Simulation summary

Q: What does r2SCAN+rVV10//rev-vdW-DF2 give for TiF4 adsorbed on Al-terminated Al3Ti(110) precovered with 17.1 Al per nm² (1.4 nm² cell) (remark: the same calculation in rev-vdW-DF2 missed its lab check on clean surfaces; it binds differently on the clean surface)?
A: The change in adsorption energy from the clean surface (positive if weaker) is 1.92 eV.

Q: What does HSE06 on r2SCAN geometries give for a Zn atom (bonded to 3 O and 1 H; to 4 O without the defect; 1.87 Å from the defect) at an O vacancy with one H 2.8 Å away (charge -1; as H on metal; the missing O was bonded to 2 In, 1 Ga and 1 Zn; the metals nearest to the vacant site are In at 1.5 Å, In at 2.1 Å, Zn at 2.2 Å, Ga at 2.2 Å and Ga at 3.4 Å) in amorphous multicomponent oxide with In, Ga and Zn cations in a mole ratio of 3:1:2 (remark: such values missed their lab check; a learned potential made the glass; metals trap two of the electrons, and in HSE06 such forms are almost never as stable as charge +1)?
A: The quadrupole coupling C_Q of ⁶⁷Zn is 35.5 MHz.

Q: What does r2SCAN on HSE06 geometries give for a Tc atom occupying a Zn lattice site in zinc oxide (charge +1, spin 2, about Cs symmetry, nucleus: Zn with 4 O at 1.95 to 1.96 Å, 3.41 Å from the atom with the most spin, mean of 2 alike)?
A: The quadrupole coupling eQVzz/h of ⁶⁷Zn is 6.49 MHz and the net spin on the atom (in its Voronoi cell) is 0.012 electrons.

Task: estimate the PBEsol on HSE06 geometries result for a Na atom occupying an Al lattice site in aluminum nitride (charge +1, spin 3/2, about C3v symmetry, nucleus: Al with 4 N at 1.86 to 1.90 Å, 3.22 Å from the atom with the most spin, mean of 3 alike).
Answer: quadrupole coupling eQVzz/h of ²⁷Al -2.77 MHz and net spin on the atom (in its Voronoi cell) 0.001 electrons

Task: estimate the HSE06 on r2SCAN geometries result for an O atom (bonded to 1 Ga and 3 Zn; to 1 Ga and 2 Zn without the defect; 2.91 Å from the defect) at interstitial H (charge -1; as H on metal; nearest metals Zn at 1.6 Å, Zn at 1.8 Å, Ga at 3.1 Å, Ga at 3.2 Å and Zn at 3.3 Å) in gallium zinc oxide (amorphous, 1 Ga per 1 Zn) (remark: such values missed their lab check; a learned potential made the glass; usually not the lowest form at this charge).
Answer: quadrupole coupling C_Q of ¹⁷O -1.78 MHz

Q: What does r2SCAN+rVV10 give for the reaction 1/2 O2(g) → O(surface) on Ge(110), with one H on each top Ge atom, after adsorbing 26.5 O per nm² (1.36 nm² cell) (remark: this method missed its lab check on metals; a rebuilt layer, which a real surface needn't reach)?
A: The mean reaction energy (from zero up to this coverage) is -2.64 eV and the mean reaction energy (from 17.7 per nm² up to this coverage) is -2.42 eV.

Q: What does r2SCAN on r2SCAN+rVV10 geometries give for a C atom (bonded to 3 F and C; C-F 1.33 to 1.36 Å, C-C 1.51 Å) of intact adsorbed hexafluoroacetylacetone (enol) on bare monoclinic HfO2(001) (coverage 0.95 per nm²) (remark: the surface is metastable, as it has a lower form; at best metastable, as a reacted form is lower; a bond of the surface opens)?
A: The Bader charge of C (ground state) is 1.81 e, the Bader charge of C (with the core hole, counting its charge) is 0.84 e and the adsorbate's gain of Bader electrons with the core hole (which overstates the charge transfer) is 0.16.

Q: What does rev-vdW-DF2 give for NiCl2(ad) + Al(N(CH3)2)2(ad) → NiCl(ad) + Al(N(CH3)2)2Cl(ad) on Ni2Al3(10-11) (Al-terminated) (remark: this method puts whole depositions too far uphill)?
A: The reaction energy (each species adsorbed separately) is -0.59 eV.

Task: estimate the G0W0@r2SCAN + r2SCAN+rVV10 relaxation energies result for a Rh atom occupying a Mo lattice site in rhombohedral molybdenum disulfide (remark: less sure for a partly filled d or f shell; not converged with the cell's size; not checked against measurements).
Answer: transition level above valence band (+1/0) 0.25 eV

Q: What does HSE06 on r2SCAN+rVV10 geometries give for a (001) superlattice composed of the perovskites SrTiO3 and CaTiO3 (period of 3 + 1 cation planes, relaxed to zero stress) (remark: not checked against measurements)?
A: The energy relative to 0.75 perovskite SrTiO3 + 0.25 perovskite CaTiO3 is 37.1 meV per formula unit.

Q: What does harmonic transition-state theory on optB88-vdW//rev-vdW-DF2 give for the reaction CH3CH2OH* → CH3CH2O* + H* on Rh(111) precovered with 1.9 (EtCp) per nm² (1.57 nm² cell) (remark: the same calculation in rev-vdW-DF2 missed its lab check on clean surfaces' barriers; any barrier to entering the layer is left out)?
A: The log10 of the reaction probability per collision from the gas (300 °C, if the layer doesn't block it) is -2.2.

Task: estimate the r²SCAN result for a Ga atom (with a share of the trapped electrons; neighbours O at 1.90, 1.90 and 2.00 Å; nearest metal Ga at 2.55 Å; 1.46 Å from the defect) at an O vacancy (charge 0; the missing O was bonded to 1 In and 2 Ga; nearest metals Ga at 1.5 Å, Ga at 1.7 Å, In at 2.3 Å, In at 3.5 Å and In at 3.6 Å) in indium gallium oxide (amorphous, 1 In per 1 Ga) (remark: such values missed their lab check; a learned potential made the glass; the sign means little, as η is near 1).
Answer: quadrupole coupling C_Q of ⁷¹Ga 25.3 MHz and field-gradient asymmetry η 0.93

Task: estimate the r2SCAN on HSE06 geometries result for the S–C complex (S_O–C_Si) in α-quartz silica (charge +1, spin 1/2, about C1 symmetry, nucleus: O with 2 Si at 1.61 Å, 3.29 Å from the atom with the most spin) (remark: in a test radical the isotropic part was over 25% off the all-electron value).
Answer: isotropic ¹⁷O hyperfine coupling a -8.57 MHz and axial ¹⁷O hyperfine coupling b (A∥ = a + 2b) -2.23 MHz

Q: What does G0W0@ωB97X-D3(BJ)//ωB97X-D3(BJ) give for gaseous Mn(CF3)(CO)4 (name: tetracarbonyl(trifluoromethyl)manganese) (remark: not checked against measurements)?
A: The binding energy of occupied level 19 (counted from the highest, with levels of like energy grouped) is 35.5 eV, the binding energy of occupied level 20 (counted from the highest, with levels of like energy grouped) is 37.2 eV and the binding energy of occupied level 21 (counted from the highest, with levels of like energy grouped) is 39.5 eV.

Task: estimate the r2SCAN+rVV10 result for the band of the bend of OH bonded to Mo and two Zr (the lower in wavenumber of 2 such; one mode per cell) at the reacting site after the step O-H* + MoO2Cl2 → O-MoO2Cl* + HCl on hydroxylated monoclinic ZrO2(001), with 7.5 bridging OH per nm² (1.1 nm² cell) (remark: not checked against measurements; the product may have lower forms; less sure, as it couples to atoms that were held).
Answer: infrared intensity (per cell, field normal to the surface) 1.9 km/mol

Q: What does ωB97M-V/SMD//B3LYP-D4 give for the aqueous cleavage of the Si-O bond of Si(OH)3-OH by OH⁻ (4 further explicit waters, etchant at 1 mol/L, associative path) (remark: this method missed its lab check; the change with temperature is unreliable)?
A: The Gibbs energy barrier at 80 °C (largest rise from the reactants or any minimum reached first) is 49.8 kJ/mol and the log10 of the Eyring rate per bond in s⁻¹ (80 °C, 1 mol/L of etchant) is 5.5.

Task: estimate the r2SCAN+rVV10 on r2SCAN geometries result for the recoil ejection of H from the surface of H-terminated Si(100)-(2×1) (one H per dimer atom) after addition of 5.1 HF per nm² (outermost H coordinated to 1 Si of the surface, kicked straight out along the normal, lateral cell area 1.18 nm², 0 K) (remark: the same calculation in r2SCAN missed its lab check on differences between elements' cohesive energies).
Answer: frozen-atom removal energy (to take neutral H far away with every atom frozen) 3.86 eV

Q: What does HSE06 on r2SCAN geometries give for a Zn atom (bonded to 5 O; 2.74 Å from the defect) at an O vacancy holding two H (charge +2; as one H on metal and a hydroxyl; the missing O was bonded to 1 In and 2 Zn; nearest metals Zn at 1.9 Å, Zn at 2.0 Å, In at 2.2 Å, Zn at 2.7 Å and Zn at 3.1 Å) in amorphous multicomponent oxide with In, Ga and Zn cations in a mole ratio of 5:1:6 (remark: such values missed their lab check; a learned potential made the glass; the sign means little, as η is near 1)?
A: The quadrupole coupling C_Q of ⁶⁷Zn is -25.1 MHz.

Task: estimate the HSE06 on r2SCAN geometries result for a Ga atom (bonded to 5 O; to 4 O without the defect; 3.75 Å from the defect) at an O vacancy (charge +2; the missing O was bonded to 2 Ga and 1 Zn; nearest metals Ga at 1.9 Å, Ga at 2.2 Å, Zn at 2.5 Å, Ga at 3.4 Å and Ga at 3.5 Å) in amorphous Ga-Zn oxide (Ga:Zn = 2:1) (remark: such values missed their lab check; a learned potential made the glass).
Answer: quadrupole coupling C_Q of ⁷¹Ga -9.2 MHz

Q: What does HISS + transition-state theory with a kT/h prefactor give for an O vacancy near the SiO2/Si0.5Ge0.5(001) interface, with Si0.5Ge0.5 strained to Si (5.7 Å into the amorphous SiO2 from interface 1, total charge 0, reaction: Si-Si + a free H atom → Si• + H-Si, or a bridge of H) (remark: one path at one site in one model; not checked against measurements)?
A: The log10 of the zero-point-corrected reverse rate per second (at 125 °C) is -11.1 and the log10 of the zero-point-corrected reverse rate per second (at 400 °C) is -1.1.

Task: estimate the HSE06 on r2SCAN+rVV10 geometries result for a free-standing 4-cation-layer (10-10) slab of hexagonal P-3m1 La2O3 (indexed with a = 3.9 Å, b = 3.9 Å, c = 6.1 Å, (2×1) slab, each surface with 2 adsorbed HF per 48 Å²) (remark: this method missed its lab check; sensitive to the arrangement of H; the k-mesh can miss a band edge).
Answer: ionisation energy (from the bulk band edge, mean of both faces) 6.66 eV

Q: What does r²SCAN give for a W atom occupying a Mo lattice site in molybdenum phosphide (P-6m2)?
A: The Bader charge of W is 0.91 e, the magnetic moment of W is 0 μB, the relaxation volume is 0.1 Å³, the shortest W-P distance is 2.45 Å and the shortest W-Mo distance is 3.18 Å.

Task: estimate the optB88-vdW on rev-vdW-DF2 geometries result for an ordered monolayer of the carboxylic acid C13H26O2 (R-COOH → RCOO* + ½ H2, R = dodecyl) on bare ZrN(100) (4.77 molecules per nm², 1 per cell) (remark: not checked against measurements).
Answer: reaction energy per molecule (from the uncoated surface and the gas, negative if favourable) -4.43 eV

Task: estimate the rev-vdW-DF2 result for the band of the bend of CH bonded to two C and three Mo (mixed with the C-C stretch of C bonded to three C and Mo; the 4th highest in wavenumber of 4 such; one mode per cell) at the reacting site after the step Pt(MeCp)Me3 → Pt(MeCp)Me2* + Me* on clean Mo(110) surface (cell area 1.1 nm²) (remark: not checked against measurements; other bonds also changed, which the equation doesn't show; the product may have lower forms).
Answer: infrared intensity (per cell, field normal to the surface) 0.2 km/mol

Task: estimate the r2SCAN+rVV10 result for La,H-codoped polar orthorhombic ZrO2 (Pca2₁) with La on 3.12% of cation sites and H on 1.56% of anion sites (relaxed lattice parameters and positions (zero stress), one Zr31LaO63H SQS, no configurational averaging).
Answer: mean Bader charge of La 2.12 e, mean Bader charge of Zr 2.69 e, mean Bader charge of O -1.35 e and mean Bader charge of H -0.62 e

Q: What does HSE06 ΔSCF on r2SCAN+rVV10 geometries give for a C atom (in C8H21N2Si; bonded to 2 H, N and C; one of 4 alike) of reacted SiH2(NEt2)2 (split into C8H21N2Si (on Cu and O) and H (on Cu)) on bare Cu2O(111) (coverage 0.81 per nm²) (remark: not checked against measurements; another termination may be more stable; the surface is metastable, as it has a lower form; includes a rearrangement of the slab; other products may be lower)?
A: The core-level C 1s binding-energy shift (relative to C bonded to 2 H, N and C in gaseous SiH2(NEt2)2) is 0.56 eV.

Q: What does HSE06 + transition-state theory with r2SCAN prefactors give for hydrogen interstitial (H_i) in a-In-Sn-Zn-O with In:Sn:Zn = 1:1:1 (structure 1, 150 atoms per cell) (remark: a learned potential made the glass; the activation energy is too high, to judge by measurements on In-Ga-Zn oxides)?
A: The activation energy of the defect's diffusivity (charge +1, 100 to 400 °C) is 1.47 eV and the log10 of the diffusivity's Arrhenius prefactor in cm²/s (charge +1, 100 to 400 °C) is -1.7.

Task: estimate the r2SCAN+rVV10 result for monolayer SnTe in the SnS structure (at +1% biaxial strain, in a form that is relaxed from a start with the two planes slid opposite ways, and the metals close together between the chalcogens, on the polar form's lattice) (remark: not checked against measurements).
Answer: energy relative to the polar form 159.37 meV per 4-atom cell

Task: estimate the r²SCAN result for As-doped diamond (Fd-3m) with [As] = 5.5×10²¹ cm⁻³ (3.12 at.% on C sites) (neutral dopants in a periodic supercell, undoped r2SCAN lattice parameters, without SOC) (remark: the same calculation in HSE06 missed its lab check).
Answer: calculated change in the band gap on doping (between the host-like band edges) -0.353 eV

Q: What does optB88-vdW//rev-vdW-DF2 give for the reaction NiCp(NO)* → Ni(cyclo[CCHCHCHCH])(NO)* + H* on Ni-terminated δ-Ni2Si(100) (axes b < a < c) precovered with 22.9 Ni per nm² (surface cell area 1.05 nm²) (remark: the same calculation in rev-vdW-DF2 missed its lab check on clean surfaces' barriers; the program warned about an electronic state)?
A: The activation barrier from the adsorbed reactant is 0.93 eV, the energy of the transition state relative to the gas-phase reactant is -2.80 eV and the energy of the transition state less that on the clean surface, both relative to the gas is -1.13 eV.

Q: What does LAK on r2SCAN geometries give for an O atom (bonded to 1 In, 1 Ga and 1 Zn; 3.05 Å from the defect) at an O vacancy holding one H (charge +1; as H on metal; the missing O was bonded to 2 In, 1 Ga and 1 Zn; nearest metals Ga at 1.7 Å, In at 2.2 Å, In at 2.5 Å, Zn at 2.5 Å and Ga at 3.2 Å) in amorphous multicomponent oxide with In, Ga and Zn cations in a mole ratio of 2:1:3 (remark: such values missed their lab check; a learned potential made the glass)?
A: The quadrupole coupling C_Q of ¹⁷O is 3.82 MHz.

Task: estimate the rev-vdW-DF2 result for the reaction Ru(Me-amd)2(CO)2* → Ru(CH3NC(CH3)NCH2)(Me-amd)(CO)2* + H* on Ru(0001) precovered with 5.0 O per nm² (1.59 nm² cell, Me-amd: N,N'-dimethylacetamidinate) (remark: this method missed its lab check on clean surfaces' barriers).
Answer: activation barrier from the adsorbed reactant 0.46 eV, energy of the transition state relative to the gas-phase reactant -3.37 eV and energy of the transition state less that on the clean surface, both relative to the gas 0.94 eV